[PBEsol] BrCsI6 in #12: calculated band gap = 0.6 eV
[HSE03] Au5Cu3 in #107: volume = 16 Å³/atom
[HSE06] BaCdMnO4 in #42: largest spin moment on one atom = 2.921 μB
[AM05] Y2SeO6 in I-42m, -3% biaxial strain in the (110) plane (remark: doubtful): hole mass (harmonic mean over directions) = 1.786 m_e
[mBJ] LaO4Rb2Y in #10 (remark: doubtful): electron effective mass = 3.56 m_e
[HSEsol] CmPd3 in #221: density of states within about 0.4 eV of the Fermi level = 0.238 states/eV per atom, largest spin moment on one atom = 6.795 μB
[r2SCAN] AgBaCuO4Sr in #47: longest distance from Ag to its first shell of neighbours = 2.194 Å
[PBEsol] Al3SbO7 in R3m: hole mass (harmonic mean over directions) = 2.399 m_e, shear modulus (Hill average) = 66.01 GPa, Young's modulus (Hill average) = 169.7 GPa, elastic constant C11 = 242.8 GPa, elastic constant C12 = 119.7 GPa